[ωB97M-V/C-PCM//B3LYP-D4] the aqueous oxidation of the Si-H bond of SiH(SiH3)2-H (a cluster model of silicon) by H2O2, 2 further explicit waters, etchant at 1 mol/L, multistep oxidation (remark: this method missed its lab check): Gibbs energy of the reactant complex relative to the separated reactants (25 °C) = 36.6 kJ/mol, Gibbs energy of the first transition state relative to the separated reactants (Si-O forms, 25 °C) = 127.0 kJ/mol, Gibbs energy of the intermediate relative to the separated reactants (adduct, 25 °C) = 122.7 kJ/mol, Gibbs energy of the second transition state relative to the separated reactants (H-O forms, Si-H breaks and O-O breaks, 25 °C) = 145.2 kJ/mol, Gibbs energy of the product complex relative to the separated reactants (25 °C) = -388.4 kJ/mol
[LC-ωPBE-D3(BJ)/SMD//B3LYP-D4] the aqueous cleavage of the Si-O bond of Si(OH)-O at a corner of the cube Si8O12, whose other corners bear H (a cluster model of SiO2) by HF with H3O⁺, 3 further explicit waters, etchant at 1 mol/L, its parts already together, associative path (remark: this method missed its lab check): Gibbs energy of the reactant complex relative to the separated reactants (25 °C) = 30.3 kJ/mol, Gibbs energy of the first transition state relative to the separated reactants (Si-F forms and H transfer, 25 °C) = 77.5 kJ/mol, Gibbs energy of the intermediate relative to the separated reactants (adduct, 25 °C) = 67.6 kJ/mol, Gibbs energy of the product complex relative to the separated reactants (25 °C) = 14.6 kJ/mol
[ωB97M-V/SMD//B3LYP-D4] the aqueous cleavage of the Si-Ge bond of Si(GeH3)(SiH3)(OH)-GeH3 (a cluster model of SiGe) by OH⁻, 3 further explicit waters, etchant at 1 mol/L, associative path (remark: this method missed its lab check): Gibbs energy of the reactant complex relative to the separated reactants (25 °C) = -15.1 kJ/mol, Gibbs energy of the first transition state relative to the separated reactants (Si-O forms, 25 °C) = 42.7 kJ/mol, Gibbs energy of the first intermediate relative to the separated reactants (adduct, 25 °C) = 4.0 kJ/mol, Gibbs energy of the second intermediate relative to the separated reactants (with the bond broken and a new group on the center, 25 °C) = -19.9 kJ/mol, Gibbs energy of the third transition state relative to the separated reactants (H transfer, 25 °C) = -3.4 kJ/mol, Gibbs energy of the product complex relative to the separated reactants (25 °C) = -81.3 kJ/mol
[ωB97M-V/C-PCM//B3LYP-D4] the aqueous cleavage of the Si-N bond of Si(NH2)2F-NHSiH3 (a cluster model of silicon nitride) by water (helped by H2SO4), 3 further explicit waters, etchant at 1 mol/L, its parts already together, associative path (remark: this method missed its lab check): Gibbs energy of the reactant complex relative to the separated reactants (25 °C) = -14.1 kJ/mol, Gibbs energy of the first transition state relative to the separated reactants (Si-O forms, 25 °C) = 2.8 kJ/mol
[r2SCAN-D4/SMD//B3LYP-D4] cleavage of the Si–Si bond in the Si cluster model SiH2F-SiH3 by aqueous NH2O⁻, 3 further explicit waters, etchant at 1 mol/L, associative path (remark: this method missed its lab check): Gibbs energy of the reactant complex relative to the separated reactants (25 °C) = 21.5 kJ/mol, Gibbs energy of the first intermediate relative to the separated reactants (adduct, 25 °C) = -18.3 kJ/mol, Gibbs energy of the second transition state relative to the separated reactants (Si-O forms, 25 °C) = 12.5 kJ/mol, Gibbs energy of the second intermediate relative to the separated reactants (adduct, 25 °C) = 2.9 kJ/mol, Gibbs energy of the third transition state relative to the separated reactants (Si-Si breaks, 25 °C) = 16.4 kJ/mol, Gibbs energy of the third intermediate relative to the separated reactants (with the bond broken and a new group on the center, 25 °C) = -24.6 kJ/mol
[PBE0-D3(BJ)/SMD//B3LYP-D4] reaction SiH(SiH3)2-SiH3 + HF (Si-Si cleavage, aqueous, Si cluster model), 1 further explicit water, etchant at 1 mol/L, associative path (remark: this method missed its lab check): Gibbs energy of the reactant complex relative to the separated reactants (25 °C) = 23.7 kJ/mol, Gibbs energy of the first transition state relative to the separated reactants (Si-F forms and H transfer, 25 °C) = 160.3 kJ/mol, Gibbs energy of the intermediate relative to the separated reactants (adduct, 25 °C) = 148.6 kJ/mol, Gibbs energy of the second transition state relative to the separated reactants (Si-Si breaks and H transfer, 25 °C) = 163.9 kJ/mol, Gibbs energy of the product complex relative to the separated reactants (25 °C) = -15.9 kJ/mol
[ωB97M-V/SMD//B3LYP-D4] the aqueous cleavage of the Si-N bond of Si(OSi(OH)3)(OH)2-NHSiH3 (a cluster model of nitride with silica on it) by two HF, 3 further explicit waters, etchant at 1 mol/L, its parts already together, associative path (remark: this method missed its lab check): Gibbs energy of the reactant complex relative to the separated reactants (25 °C) = 26.4 kJ/mol, Gibbs energy of the first transition state relative to the separated reactants (Si-F forms and H transfer, 25 °C) = 29.8 kJ/mol, Gibbs energy of the intermediate relative to the separated reactants (adduct, 25 °C) = -15.4 kJ/mol, Gibbs energy of the second transition state relative to the separated reactants (Si-N breaks, 25 °C) = -9.6 kJ/mol, Gibbs energy of the product complex relative to the separated reactants (25 °C) = -50.8 kJ/mol
[r2SCAN-D4/SMD//B3LYP-D4] the aqueous cleavage of the Ge-Se bond of GeH2(OH)-SeGeH3 (a cluster model of GeSe) by OH⁻, 3 further explicit waters, etchant at 1 mol/L, direct path with no adduct (remark: this method missed its lab check): Gibbs energy of the reactant complex relative to the separated reactants (25 °C) = -0.9 kJ/mol, Gibbs energy of the transition state relative to the separated reactants (Ge-O forms, Ge-Se breaks and H transfer, 25 °C) = 31.7 kJ/mol, Gibbs energy of the product complex relative to the separated reactants (25 °C) = -20.4 kJ/mol